Simulation summary

Q: What does HSE06 give for HgBeSi<sub>2</sub>P<sub>4</sub> (space group I-4)?
A: The formation enthalpy is -0.3 eV per atom.

Task: estimate the r2SCAN result for Rh<sub>5</sub>Y<sub>8</sub>C<sub>12</sub> (space group C2/m).
Answer: formation enthalpy -0.5 eV per atom

Task: estimate the r2SCAN+U result for MnNi<sub>18</sub>O<sub>20</sub> (space group I4/mmm).
Answer: formation enthalpy -1.3 eV per atom

Task: estimate the r2SCAN result for CuAl8 (space group I4/mmm).
Answer: formation enthalpy 0.0 eV per atom

Task: estimate the r2SCAN result for Cu10Hg3Cd2Sn5S20 (space group C2).
Answer: formation enthalpy -0.4 eV per atom

Task: estimate the r2SCAN result for IrNb (space group Pmma).
Answer: formation enthalpy -0.6 eV per atom

Task: estimate the r2SCAN result for NbSc<sub>2</sub>N<sub>3</sub> (space group P-3m1).
Answer: formation enthalpy -1.9 eV per atom

Q: What does r2SCAN give for Mo3Cr13 (space group Amm2)?
A: The formation enthalpy is 0.1 eV per atom.

Q: What does r2SCAN give for GaHg<sub>2</sub>CuS<sub>4</sub> (space group Pmn2<sub>1</sub>)?
A: The formation enthalpy is -0.5 eV per atom.

Task: estimate the r2SCAN result for IrCaB (space group Cmce).
Answer: formation enthalpy -0.6 eV per atom

Task: estimate the r2SCAN result for SnGaCa<sub>2</sub>N (space group P2<sub>1</sub>/m).
Answer: formation enthalpy -0.8 eV per atom

Task: estimate the r2SCAN result for Ta<sub>3</sub>Sr<sub>4</sub>O<sub>10</sub> (space group I4/mmm).
Answer: formation enthalpy -3.1 eV per atom

Task: estimate the r2SCAN result for ZrPtSn (space group F-43m).
Answer: formation enthalpy -1.2 eV per atom

Task: estimate the r2SCAN result for InOF (space group Fddd).
Answer: formation enthalpy -2.3 eV per atom

Task: estimate the r2SCAN+rVV10 result for Rb2PdF5 (space group P4/mmm).
Answer: formation enthalpy -2.4 eV per atom

Q: What does r2SCAN give for TaW3 (space group Fm-3m)?
A: The formation enthalpy is -0.1 eV per atom.

Task: estimate the r2SCAN result for BiIn<sub>2</sub>La (space group P4/mmm).
Answer: formation enthalpy -0.6 eV per atom

Q: What does r2SCAN+rVV10 give for Na<sub>2</sub>Ni(C<sub>3</sub>H<sub>2</sub>O<sub>3</sub>N<sub>3</sub>)<sub>4</sub>·6H<sub>2</sub>O (space group P-1)?
A: The formation enthalpy is -0.9 eV per atom.

Q: What does r2SCAN give for Hf35As (space group P-6m2) (no spin)?
A: The formation enthalpy is 0.0 eV per atom.

Q: What does r2SCAN give for MgNa<sub>2</sub>SiO<sub>4</sub> (space group Pc)?
A: The formation enthalpy is -2.7 eV per atom.

Task: estimate the r2SCAN result for Co<sub>8</sub>NbHf<sub>3</sub> (space group R3m).
Answer: formation enthalpy -0.2 eV per atom

Q: What does r2SCAN give for GaMgAg<sub>2</sub>F<sub>7</sub> (space group Imma)?
A: The formation enthalpy is -2.6 eV per atom.

Task: estimate the r2SCAN+rVV10 result for Pb2TeO5 (space group C2/c).
Answer: formation enthalpy -1.3 eV per atom

Task: estimate the PBEsol result for SrBiVO5 (space group P-1).
Answer: formation enthalpy -2.4 eV per atom

Task: estimate the HSE06 result for Tl2Ti4(AsO4)(PO4)5 (space group C2).
Answer: formation enthalpy -2.5 eV per atom

Task: estimate the r2SCAN+rVV10 result for AlTbSi<sub>2</sub>O<sub>7</sub> (space group P2<sub>1</sub>/c).
Answer: formation enthalpy -3.4 eV per atom

Task: estimate the HSE06+D3 result for InGa3(NO2)4(NO3)16 (space group I-4).
Answer: formation enthalpy -0.4 eV per atom

Q: What does r2SCANh give for Cu16Al16PoSe16S15 (space group C2)?
A: The formation enthalpy is -0.9 eV per atom.

Task: estimate the r2SCAN+rVV10 result for Sc2OsSn (space group P4/mmm).
Answer: formation enthalpy -0.6 eV per atom

Q: What does r2SCAN give for ordered HgGe<sub>0.5</sub>Si<sub>0.5</sub>P<sub>2</sub> (space group I-4)?
A: The formation enthalpy is -0.1 eV per atom.

Task: estimate the r2SCANh result for NaBeSb (space group P63/mmc).
Answer: formation enthalpy -0.3 eV per atom

Q: What does r2SCAN+rVV10 give for CuAu-ordered InCuTe<sub>2</sub>?
A: The formation enthalpy is -0.3 eV per atom.
In the lab, InCuTe2 (I-42d) shows a formation enthalpy of -107.1 kJ/mol.